We ran DFT (PBEsol) on platinum monosulfide (space group P4_2/m, tetragonal) (-3% uniaxial strain along [110]) (remark: without LO-TO splitting) and found that its highest phonon wavenumber at q = 0 (without LO–TO splitting) is 448 cm^-1.
When CdPbSSe (space group P6_3mc, hexagonal) is calculated with BEEF-vdW (remark: without LO-TO splitting), the highest phonon wavenumber at q = 0 (without LO–TO splitting) is 261 cm^-1.
When Al4CuRh3 (space group P4/mmm, tetragonal) is calculated with r2SCAN meta-GGA (remark: without LO-TO splitting), the highest phonon wavenumber at q = 0 (without LO–TO splitting) is 403 cm^-1.
When InNi2Zr (space group P6_3/mmc, hexagonal) is calculated with MACE-MPA-0 (machine-learned potential) (remark: without LO-TO splitting), the highest phonon wavenumber at q = 0 (without LO–TO splitting) is 212 cm^-1.
We ran rVV10 on Al2Cd2Se3Te2 (space group P-3m1, trigonal) (on the lattice of Mg2Al2Se3Te2) (remark: without LO-TO splitting) and found that its highest phonon wavenumber at q = 0 (without LO–TO splitting) is 444 cm^-1.
We ran r2SCAN meta-GGA on ordered Zn0.25Hg0.75Se (space group Amm2, orthorhombic) (remark: without LO-TO splitting) and found that its highest phonon wavenumber at q = 0 (without LO–TO splitting) is 188 cm^-1.
We ran r2SCAN meta-GGA on cesium hexafluoroiodate(V) (space group R-3, rhombohedral) (-1% biaxial strain in the (10-10) plane) (remark: without LO-TO splitting) and found that its highest phonon wavenumber at q = 0 (without LO–TO splitting) is 566 cm^-1.
When SnPd (space group P6_3/mmc, hexagonal) is calculated with r2SCAN meta-GGA (remark: without LO-TO splitting), the highest phonon wavenumber at q = 0 (without LO–TO splitting) is 210 cm^-1.
We ran r2SCAN meta-GGA on GaAl2In3Sb6 (space group P31m, trigonal) (+0.75% biaxial strain in the (0001) plane) (remark: without LO-TO splitting) and found that its highest phonon wavenumber at q = 0 (without LO–TO splitting) is 300 cm^-1.
When Hg2CuBS4 (space group I-4, tetragonal) (+1.5% uniaxial strain along [100]) is calculated with r2SCAN meta-GGA (remark: without LO-TO splitting), the highest phonon wavenumber at q = 0 (without LO–TO splitting) is 596 cm^-1.
When potassium plumbate (space group Cmc2_1, orthorhombic) is calculated with DFT (PBEsol) (remark: without LO-TO splitting), the highest phonon wavenumber at q = 0 (without LO–TO splitting) is 578 cm^-1.
We ran MACE-MPA-0+D3(BJ) (machine-learned potential) on SiH3I (space group Cmc2_1, orthorhombic) (at 4 GPa) (remark: without LO-TO splitting) and found that its highest phonon wavenumber at q = 0 (without LO–TO splitting) is 2221 cm^-1.
We ran GFN1-xTB (tight binding) on ordered W0.25Mo0.75S2 (space group P-6m2, hexagonal) (remark: doubtful: it relaxed to a cell whose proportions differ from the given one's by over 8%; without LO-TO splitting) and found that its highest phonon wavenumber at q = 0 (without LO–TO splitting) is 444 cm^-1.
When distrontium cuprate (space group Immm, orthorhombic) (-2% uniaxial strain along [001]) is calculated with r2SCAN meta-GGA (remark: without LO-TO splitting), the highest phonon wavenumber at q = 0 (without LO–TO splitting) is 525 cm^-1.
When ordered Hf1.5Ti0.5Sn (space group Fmm2, orthorhombic) is calculated with PET-OMat-S (machine-learned potential) (remark: without LO-TO splitting), the highest phonon wavenumber at q = 0 (without LO–TO splitting) is 259 cm^-1.
We ran DFT (PBEsol) on InZn3Zr4 (space group P4/mmm, tetragonal) (remark: without LO-TO splitting) and found that its highest phonon wavenumber at q = 0 (without LO–TO splitting) is 245 cm^-1.
We ran DFT (PBEsol) on TaGeSb (space group P4/nmm, tetragonal) (remark: without LO-TO splitting) and found that its highest phonon wavenumber at q = 0 (without LO–TO splitting) is 237 cm^-1.
When Y3Ge2 (space group R-3m, rhombohedral) is calculated with DFT-LDA (remark: without LO-TO splitting), the highest phonon wavenumber at q = 0 (without LO–TO splitting) is 205 cm^-1.
When Bi3Sb2Se (space group P-3m1, trigonal) is calculated with PET-MAD-S 1.6 (machine-learned potential) (remark: without LO-TO splitting), the highest phonon wavenumber at q = 0 (without LO–TO splitting) is 137 cm^-1.
When CdSrO2 (space group Pnma, orthorhombic) is calculated with DFT (PBEsol) (remark: without LO-TO splitting), the highest phonon wavenumber at q = 0 (without LO–TO splitting) is 527 cm^-1.
When WAl2O6 (space group P-31m, trigonal) (-1.2% biaxial strain in the (0001) plane) is calculated with r2SCAN meta-GGA (remark: without LO-TO splitting), the highest phonon wavenumber at q = 0 (without LO–TO splitting) is 895 cm^-1.
We ran DFT (PBEsol) on AuPt2Mg3 (space group P4/mmm, tetragonal) (+0.75% biaxial strain in the (110) plane) (remark: without LO-TO splitting) and found that its highest phonon wavenumber at q = 0 (without LO–TO splitting) is 313 cm^-1.
When ordered In0.5Ga0.5Bi (space group I-42d, tetragonal) is calculated with DFT-LDA (remark: without LO-TO splitting), the highest phonon wavenumber at q = 0 (without LO–TO splitting) is 184 cm^-1.
We ran MACE-MPA-0 (machine-learned potential) on Ga2AgTi (space group P4/mmm, tetragonal) (on the lattice of ZrAgGa2) (remark: without LO-TO splitting) and found that its highest phonon wavenumber at q = 0 (without LO–TO splitting) is 141 cm^-1.
When ordered Hf0.5Zr0.5O2 (space group I-4m2, tetragonal) (+1.5% biaxial strain in the (001) plane) is calculated with DFT (PBEsol) (remark: without LO-TO splitting), the highest phonon wavenumber at q = 0 (without LO–TO splitting) is 600 cm^-1.
When Sr4Te3 (space group R-3m, rhombohedral) (+2% uniaxial strain along [11-20]) is calculated with PET-MAD-S 1.6 (machine-learned potential) (remark: without LO-TO splitting), the highest phonon wavenumber at q = 0 (without LO–TO splitting) is 163 cm^-1.
When SnGe2C5 (space group R3m, rhombohedral) is calculated with SevenNet-l3i5 (machine-learned potential) (remark: without LO-TO splitting), the highest phonon wavenumber at q = 0 (without LO–TO splitting) is 1258 cm^-1.
When InBiNa2Te4 (space group P2/m, monoclinic) is calculated with DFT (PBEsol) (remark: without LO-TO splitting), the highest phonon wavenumber at q = 0 (without LO–TO splitting) is 156 cm^-1.
When BiYNa2O4 (space group P2/m, monoclinic) (at 2.5 GPa) is calculated with r2SCAN+D3(BJ)-ATM (remark: without LO-TO splitting), the highest phonon wavenumber at q = 0 (without LO–TO splitting) is 495 cm^-1.
When ordered Cd0.75Hg0.25S0.5Se0.5 (space group R3m, rhombohedral) is calculated with Stillinger-Weber (force field) (remark: without LO-TO splitting), the highest phonon wavenumber at q = 0 (without LO–TO splitting) is 357 cm^-1.
We ran DFT (PBEsol) on Li2PdBa (space group R-3m, rhombohedral) (on the lattice of BaPdAg2) (remark: without LO-TO splitting) and found that its highest phonon wavenumber at q = 0 (without LO–TO splitting) is 349 cm^-1.
When ordered In0.25Ga0.25Al0.5N (space group Amm2, orthorhombic) is calculated with DFT (PBEsol) (remark: without LO-TO splitting), the highest phonon wavenumber at q = 0 (without LO–TO splitting) is 723 cm^-1.